DFT results

CuSnCl6 in R-3; SevenNet-l3i5 (machine-learned potential) (remark: doubtful: the cell is unstable against strain in DFT); elastic constant C11 25.78 GPa; elastic constant C12 21.93 GPa; elastic constant C13 19.74 GPa; elastic constant C33 59.00 GPa; elastic constant C44 -3.48 GPa
KLiNb2O6 in R3m; MACE-MPA-0 (machine-learned potential); elastic constant C11 186.4 GPa; elastic constant C12 89.54 GPa; elastic constant C13 55.09 GPa; elastic constant C33 175.1 GPa; elastic constant C44 -137.5 GPa
TaRu2Al in I-4m2; hybrid DFT (HSE06) (remark: doubtful: the cell is unstable against strain in DFT); elastic constant C11 261.8 GPa; elastic constant C12 344.4 GPa; elastic constant C13 161.2 GPa; elastic constant C33 392.8 GPa; elastic constant C44 92.65 GPa
CuBiO4 in I-4; DFT (PBEsol) (remark: doubtful: the cell is unstable against strain in DFT); elastic constant C11 84.94 GPa; elastic constant C12 -14.35 GPa; elastic constant C13 18.42 GPa; elastic constant C33 51.98 GPa; elastic constant C44 -1.17 GPa
Ir2Si in P-62m; PET-OMat-S (machine-learned potential); elastic constant C11 222.4 GPa; elastic constant C12 360.7 GPa; elastic constant C13 175.6 GPa; elastic constant C33 325.7 GPa; elastic constant C44 105.5 GPa
Zr6CuAg in Pm-3; EAM (force field); elastic constant C11 185.3 GPa; elastic constant C12 45.83 GPa; elastic constant C44 -52.76 GPa
LiBrF6 in R-3m; PET-MAD-S 1.6 (machine-learned potential); elastic constant C11 8.07 GPa; elastic constant C12 9.48 GPa; elastic constant C13 11.92 GPa; elastic constant C33 73.15 GPa; elastic constant C44 7.36 GPa
Ga4AlNAs4 in R3m; MACE-MPA-0 (machine-learned potential); elastic constant C11 78.55 GPa; elastic constant C12 81.65 GPa; elastic constant C13 42.18 GPa; elastic constant C33 139.4 GPa; elastic constant C44 25.28 GPa
Cu2AlBiO6 in R3; MACE-MPA-0 (machine-learned potential) (remark: doubtful: the cell is unstable against strain in DFT); elastic constant C11 237.1 GPa; elastic constant C12 149.3 GPa; elastic constant C13 92.76 GPa; elastic constant C33 184.8 GPa; elastic constant C44 9.03 GPa
Mo3Rh in P63/mmc; DFT (PBEsol) (remark: doubtful: the cell is unstable against strain in DFT); elastic constant C11 108.2 GPa; elastic constant C12 432.8 GPa; elastic constant C13 239.0 GPa; elastic constant C33 370.9 GPa; elastic constant C44 38.85 GPa
Ag3AuAl4 in P4/mmm; PET-OMat-S (machine-learned potential); elastic constant C11 75.28 GPa; elastic constant C12 85.81 GPa; elastic constant C13 70.97 GPa; elastic constant C33 204.2 GPa; elastic constant C44 32.57 GPa
TaAu6Al in P4/mmm; PET-OMat-S (machine-learned potential); elastic constant C11 206.4 GPa; elastic constant C12 79.74 GPa; elastic constant C13 131.2 GPa; elastic constant C33 185.0 GPa; elastic constant C44 30.54 GPa
CaZn3Te4 in P-4m2; PET-OMAD-S (machine-learned potential) (remark: doubtful: the cell is unstable against strain in DFT); elastic constant C11 67.26 GPa; elastic constant C12 18.23 GPa; elastic constant C13 34.65 GPa; elastic constant C33 63.35 GPa; elastic constant C44 -40.13 GPa
NaIrS2 in P3m1; PET-OMat-S (machine-learned potential) (remark: doubtful: the cell is unstable against strain in DFT); elastic constant C11 148.9 GPa; elastic constant C12 52.46 GPa; elastic constant C13 40.66 GPa; elastic constant C33 93.86 GPa; elastic constant C44 -10.12 GPa
TlRbSe in F-43m; SevenNet-0 (machine-learned potential); elastic constant C11 29.73 GPa; elastic constant C12 13.67 GPa; elastic constant C44 -3.51 GPa
Ti6Al2C in P-62m; MACE-MPA-0 (machine-learned potential); elastic constant C11 68.19 GPa; elastic constant C12 200.8 GPa; elastic constant C13 94.50 GPa; elastic constant C33 207.7 GPa; elastic constant C44 71.40 GPa
LiClF2 in R-3m; DFT (PBEsol) (remark: doubtful: the cell is unstable against strain in DFT); elastic constant C11 49.70 GPa; elastic constant C12 21.01 GPa; elastic constant C13 24.74 GPa; elastic constant C33 147.2 GPa; elastic constant C44 -8.74 GPa
K2ScF5 in P4/mmm; SG4; elastic constant C11 33.57 GPa; elastic constant C12 3.77 GPa; elastic constant C13 6.37 GPa; elastic constant C33 116.2 GPa; elastic constant C44 -2.57 GPa
TaNiGe2 in P4/mmm; PET-OMat-S (machine-learned potential) (remark: doubtful: the cell is unstable against strain in DFT); elastic constant C11 108.2 GPa; elastic constant C12 200.9 GPa; elastic constant C13 131.6 GPa; elastic constant C33 209.3 GPa; elastic constant C44 31.36 GPa
Zr3Te in P4/mmm; MACE-MPA-0 (machine-learned potential) (remark: doubtful: the cell is unstable against strain in DFT); elastic constant C11 92.23 GPa; elastic constant C12 125.7 GPa; elastic constant C13 42.35 GPa; elastic constant C33 184.2 GPa; elastic constant C44 -19.75 GPa
MgIn2PbCl6 in R3; PET-MAD-S 1.6 (machine-learned potential); elastic constant C11 34.03 GPa; elastic constant C12 31.12 GPa; elastic constant C13 16.98 GPa; elastic constant C33 19.33 GPa; elastic constant C44 5.02 GPa
Fr3YF6 in I4/m; PET-MAD-S 1.6+D3(BJ) (machine-learned potential); elastic constant C11 37.00 GPa; elastic constant C12 28.57 GPa; elastic constant C13 17.92 GPa; elastic constant C33 60.25 GPa; elastic constant C44 -3.28 GPa
TaSi4C4Sn in P3m1; PET-OMat-S (machine-learned potential); elastic constant C11 261.2 GPa; elastic constant C12 119.2 GPa; elastic constant C13 73.71 GPa; elastic constant C33 409.1 GPa; elastic constant C44 -188.5 GPa
ZrSi3C4 in R3m; DFT (PBEsol) (remark: doubtful: the cell is unstable against strain in DFT); elastic constant C11 321.4 GPa; elastic constant C12 152.7 GPa; elastic constant C13 79.25 GPa; elastic constant C33 453.6 GPa; elastic constant C44 -337.4 GPa